Calculated properties

PET-MAD-S 1.6 (machine-learned potential) gives ZnHgMg2Te4 (No. 160) an elastic constant C44 of 12.36 GPa.
PET-OMat-S (machine-learned potential) predicts that MnFe3Ni2 (P4/mmm) has an elastic constant C44 of 131.5 GPa and a Poisson's ratio (Hill average) of 0.246.
MACE-MPA-0 (machine-learned potential) predicts that Hf2GeSiO8 (I-4) has an elastic constant C44 of 76.52 GPa, a Poisson's ratio (Hill average) of 0.311, a longitudinal speed of sound in a polycrystal of 6.669 km/s, a transverse speed of sound in a polycrystal of 3.494 km/s and an elastic Debye temperature of 535.5 K.
MACE-MPA-0 (machine-learned potential) gives anatase titania (No. 141) an elastic constant C44 of 53.43 GPa, a Poisson's ratio (Hill average) of 0.357, a longitudinal speed of sound in a polycrystal of 8.175 km/s, a transverse speed of sound in a polycrystal of 3.857 km/s and an elastic Debye temperature of 567.5 K. As measured, TiO2 (phase not stated) has a Poisson's ratio of 0.28 (polycrystal, 298 K) and a transverse speed of sound of 5.13 km/s (298 K). As measured, TiO2 (rutile, P42/mnm) has a longitudinal speed of sound of 9400 m/s (average value) and a Debye temperature of 781 K (from elastic constants, averaged acoustic velocities).
PET-OMat-S (machine-learned potential) gives SnSi7C4Ge4 (P3m1) an elastic constant C44 of 49.32 GPa.
PBE predicts that CuAlTe2 (P3m1) (remark: doubtful) has an elastic constant C44 of 14.74 GPa and a Poisson's ratio (Hill average) of 0.331.
PBE predicts that Sc2PCl3 (P4/mmm) has an elastic constant C44 of 18.40 GPa and a highest zone-centre vibration of the computed cell of 272.0 cm⁻¹.
MACE-MPA-0 (machine-learned potential) gives Sn2IrCuIn2 (No. 166) an elastic constant C44 of 20.16 GPa.
EAM (force field) predicts that Cu2TiZr (No. 123) has an elastic constant C44 of 74.30 GPa and a Poisson's ratio (Hill average) of 0.345.
SevenNet-l3i5 (machine-learned potential) predicts that Ni2PtFe (No. 187) has an elastic constant C44 of 73.41 GPa, a Poisson's ratio (Hill average) of 0.321, a longitudinal speed of sound in a polycrystal of 4.526 km/s, a transverse speed of sound in a polycrystal of 2.325 km/s and an elastic Debye temperature of 333.2 K.
PET-OMAD-S (machine-learned potential) gives ZrSiC2 (R3m) (remark: doubtful: the cell is unstable against strain in DFT) an elastic constant C44 of 23.76 GPa, a Poisson's ratio (Hill average) of 0.347, a longitudinal speed of sound in a polycrystal of 7.191 km/s, a transverse speed of sound in a polycrystal of 3.482 km/s and an elastic Debye temperature of 492.8 K.
SevenNet-l3i5 (machine-learned potential) gives Y2Ca2CAs2 (No. 187) an elastic constant C44 of 28.10 GPa and a Poisson's ratio (Hill average) of 0.343.
PET-OMat-S+D3(BJ) (machine-learned potential) gives GaInSSe (No. 160) an elastic constant C44 of 8.52 GPa and a Poisson's ratio (Hill average) of 0.261.
MACE-MPA-0 (machine-learned potential) gives SnZnCdGeO6 (No. 146) an elastic constant C44 of 24.81 GPa, a highest zone-centre vibration of the computed cell of 618.4 cm⁻¹, a Poisson's ratio (Hill average) of 0.296, a longitudinal speed of sound in a polycrystal of 4.949 km/s, a transverse speed of sound in a polycrystal of 2.666 km/s and an elastic Debye temperature of 379.5 K.
PBE gives Hg2CdSTe2 (No. 156) (remark: doubtful) an elastic constant C44 of 11.93 GPa, a Poisson's ratio (Hill average) of 0.356, a longitudinal speed of sound in a polycrystal of 2.868 km/s, a transverse speed of sound in a polycrystal of 1.356 km/s and an elastic Debye temperature of 141.7 K.
PET-OMAD-S+D3(BJ) (machine-learned potential) predicts that InGaS2 (R3m) has an elastic constant C44 of 14.39 GPa and a Poisson's ratio (Hill average) of 0.273.
PET-OMAD-S (machine-learned potential) predicts that WNb2CN2 (No. 156) has an elastic constant C44 of 199.7 GPa, a Poisson's ratio (Hill average) of 0.238, a longitudinal speed of sound in a polycrystal of 7.419 km/s, a transverse speed of sound in a polycrystal of 4.352 km/s and an elastic Debye temperature of 654.1 K.
PET-OMat-S (machine-learned potential) gives Ca2Mg4AsBi3 (No. 156) an elastic constant C44 of 25.02 GPa and a Poisson's ratio (Hill average) of 0.254.
PET-MAD-S 1.6 (machine-learned potential) gives Zn4MgS4Se (No. 160) an elastic constant C44 of 25.43 GPa, a Poisson's ratio (Hill average) of 0.308, a longitudinal speed of sound in a polycrystal of 5.242 km/s, a transverse speed of sound in a polycrystal of 2.760 km/s and an elastic Debye temperature of 334.1 K.
SevenNet-l3i5 (machine-learned potential) predicts that GaAl3Sr4Ge4 (No. 187) has an elastic constant C44 of 20.21 GPa, a highest zone-centre vibration of the computed cell of 320.9 cm⁻¹, a Poisson's ratio (Hill average) of 0.273, a longitudinal speed of sound in a polycrystal of 4.141 km/s, a transverse speed of sound in a polycrystal of 2.315 km/s and an elastic Debye temperature of 259.9 K.
MACE-MPA-0 (machine-learned potential) gives Mg3Cd3SeTe5 (P3m1) an elastic constant C44 of 10.07 GPa.
MACE-MPA-0 (machine-learned potential) predicts that GaIn5N3As3 (No. 157) has an elastic constant C44 of 19.53 GPa, a Poisson's ratio (Hill average) of 0.364 and a Vickers hardness (empirical estimate) of 3.299 GPa.
PET-OMat-S (machine-learned potential) predicts that Zr3CN (No. 161) has an elastic constant C44 of 94.92 GPa.
SevenNet-l3i5 (machine-learned potential) gives CoFeCr4B4 (No. 83) an elastic constant C44 of 200.3 GPa, a highest zone-centre vibration of the computed cell of 628.7 cm⁻¹, a Poisson's ratio (Hill average) of 0.312, a longitudinal speed of sound in a polycrystal of 8.386 km/s, a transverse speed of sound in a polycrystal of 4.386 km/s and an elastic Debye temperature of 705.1 K.
PET-OMAD-S+D3(BJ) (machine-learned potential) predicts that YScCl6 (R3) has an elastic constant C44 of 5.69 GPa and a Poisson's ratio (Hill average) of 0.277.
MACE-MPA-0 (machine-learned potential) predicts that NaLaO2 (I41/amd) has an elastic constant C44 of 42.58 GPa, a Poisson's ratio (Hill average) of 0.298, a longitudinal speed of sound in a polycrystal of 5.367 km/s, a transverse speed of sound in a polycrystal of 2.881 km/s and an elastic Debye temperature of 375.5 K.
GFN1-xTB (tight binding) gives Sn3Si4 (No. 160) an elastic constant C44 of 21.71 GPa.
PET-MAD-S 1.6 (machine-learned potential) gives Mg2CaLi (No. 123) an elastic constant C44 of 23.54 GPa, a Poisson's ratio (Hill average) of 0.235, a longitudinal speed of sound in a polycrystal of 5.399 km/s, a transverse speed of sound in a polycrystal of 3.178 km/s and an elastic Debye temperature of 354.4 K.
EAM (force field) predicts that TaW2Mo2 (I4/mmm) has an elastic constant C44 of 123.5 GPa.
PET-OMat-S (machine-learned potential) gives TiSiC2 (No. 156) an elastic constant C44 of 47.99 GPa, a Poisson's ratio (Hill average) of 0.303, a longitudinal speed of sound in a polycrystal of 8.962 km/s, a transverse speed of sound in a polycrystal of 4.764 km/s and an elastic Debye temperature of 694.9 K.
PBE+D3(BJ) predicts that In2TeSe (No. 160) has an elastic constant C44 of 11.06 GPa and a Poisson's ratio (Hill average) of 0.261.
MACE-MPA-0 (machine-learned potential) predicts that TiZrHfGeO8 (No. 82) has an elastic constant C44 of 38.12 GPa, a highest zone-centre vibration of the computed cell of 731.7 cm⁻¹, a Poisson's ratio (Hill average) of 0.425, a longitudinal speed of sound in a polycrystal of 6.029 km/s, a transverse speed of sound in a polycrystal of 2.175 km/s and an elastic Debye temperature of 331.8 K.